Calculated properties

DFT (r2SCAN) run on cubic Hf2Eu2O7 (space group Fd-3m) finished: other spins edge below the valence band top = 0.41 eV, other spins edge above the conduction band bottom = 3.53 eV
r2SCAN+rVV10 run on cubic GdLiRb2Br6 (space group Fm-3m) finished: other spins edge below the valence band top = 0.00 eV, other spins edge above the conduction band bottom = 0.90 eV
r2SCAN+rVV10 run on Rb4Pu3SbTe8 (space group R-3m) finished: other spins edge below the valence band top = 0.47 eV, other spins edge above the conduction band bottom = 0.60 eV
DFT (r2SCAN) run on tetragonal HfEuLi2F8 (space group I-4) finished: other spins edge below the valence band top = 6.97 eV, other spins edge above the conduction band bottom = 0.00 eV